Calculated properties

amorphous SiO2 with 4.1 OH per nm², full inhibitor layer of trimethoxy(propyl)silane (bound by Si(nPr)(OMe)3 + H* → SiC5H13O2* + CH4O), 1.45 nm² cell, 2.8 molecules per nm²
functional: r²SCAN+rVV10
remark: this method missed its lab check on layers' densities and losses; one patch of a glass that a learned potential made; the slab has a lower form; this layer may not form
mean reaction energy per molecule: -0.68 eV
reaction energy of putting back the most weakly held molecule: -0.71 eV

pristine Mo(110), full inhibitor layer of acetone (bound by acetone → C3H5O* + ½ H2), 1.54 nm² supercell, coverage of 4.6 molecules/nm²
functional: rev-vdW-DF2//r²SCAN+rVV10
remark: r2SCAN+rVV10 missed its lab check on layers' densities and losses
mean reaction energy per molecule: -1.59 eV
reaction energy of putting back the most weakly held molecule: -1.14 eV

amorphous Al2O3 with 7.2 OH per 100 Å² of surface, full inhibitor layer of acetylacetone (enol) (bound by Hacac + OH* → C5H7O2* + H2O), 1.11 nm² supercell, coverage of 3.6 molecules/nm²
functional: rev-vdW-DF2//r²SCAN+rVV10
remark: r2SCAN+rVV10 missed its lab check on layers' densities and losses; one patch of a glass that a learned potential made; the slab has a lower form
mean reaction energy per molecule: -0.20 eV
reaction energy of putting back the most weakly held molecule: 0.20 eV

amorphous HfO2 with 6.7 OH per 100 Å² of surface, full inhibitor layer of pinacolborane (bound by HBpin + H* → BC6H12O2* + H2), 1.19 nm² supercell, coverage of 3.3 molecules/nm²
functional: HSE06-D3(BJ)//r²SCAN+rVV10
remark: r2SCAN+rVV10 missed its lab check on layers' densities and losses; one patch of a glass that a learned potential made; sensitive to the site; the full layer is bonded otherwise than a lone molecule
mean reaction energy per molecule: -1.50 eV
reaction energy of putting back the most weakly held molecule: -1.00 eV

pristine Cu(111), full inhibitor layer of trimethoxy(phenyl)silane (bound by SiPh(OMe)3 → SiC9H13O3* + ½ H2), 1.48 nm² supercell, coverage of 2.0 molecules/nm²
functional: RPBE//r²SCAN+rVV10
remark: r2SCAN+rVV10 missed its lab check on layers' densities and losses; the full layer is unfavourable at 200 °C and 100 Pa; this layer may not form
mean reaction energy per molecule: 2.28 eV
reaction energy of putting back the most weakly held molecule: 2.42 eV

bare W(110), full inhibitor layer of hexanethiol (bound by HexSH → C6H13S* + ½ H2), 1.48 nm² cell, 6.1 molecules per nm²
functional: r²SCAN+rVV10
remark: this method missed its lab check on layers' densities and losses
mean reaction energy per molecule: -2.73 eV
reaction energy of putting back the most weakly held molecule: -2.61 eV

TiN (100), bare, full inhibitor layer of pivalic acid (bound by tBuCOOH → C5H9O2* + ½ H2), 1.78 nm² supercell, coverage of 3.9 molecules/nm²
functional: r²SCAN+rVV10
remark: this method missed its lab check on layers' densities and losses; its electronic state is in doubt
mean reaction energy per molecule: -2.42 eV
reaction energy of putting back the most weakly held molecule: -1.04 eV

pristine Ru(0001), full inhibitor layer of hexanethiol (bound by HexSH → C6H13S* + ½ H2), 1.57 nm² supercell, coverage of 5.7 molecules/nm²
functional: r²SCAN+rVV10
remark: this method missed its lab check on layers' densities and losses
mean reaction energy per molecule: -2.60 eV
reaction energy of putting back the most weakly held molecule: -2.35 eV

NH2/NH-terminated amorphous Si3N4 (4.3 NH2/nm², 4.3 NH/nm²), full inhibitor layer of butyltrihydroxysilane (bound by Si(nBu)(OH)3 + NH2* → SiC4H11O3* + NH3), 1.16 nm² supercell, coverage of 3.4 molecules/nm²
functional: optB88-vdW//r²SCAN+rVV10
remark: r2SCAN+rVV10 missed its lab check on layers' densities and losses; one patch of a glass that a learned potential made; the slab has a lower form
mean reaction energy per molecule: -1.66 eV
reaction energy of putting back the most weakly held molecule: -1.82 eV

pristine C54-TiSi2(001), full inhibitor layer of butanal (bound by butanal → C4H7O* + H*), 1.57 nm² supercell, coverage of 3.8 molecules/nm²
functional: optB88-vdW//r²SCAN+rVV10
remark: r2SCAN+rVV10 missed its lab check on layers' densities and losses; the slab has a lower form
mean reaction energy per molecule: -1.59 eV
reaction energy of putting back the most weakly held molecule: -1.06 eV

amorphous Ta2O5 with 4.7 OH per nm², full inhibitor layer of butylphosphonic acid (bound by BuPO3H2 + OH* → PC4H10O3* + H2O), 1.27 nm² cell, 4.7 molecules per nm²
functional: r²SCAN+rVV10
remark: this method missed its lab check on layers' densities and losses; one patch of a glass that a learned potential made; sensitive to the site; the slab has a lower form
mean reaction energy per molecule: -1.20 eV
reaction energy of putting back the most weakly held molecule: -0.99 eV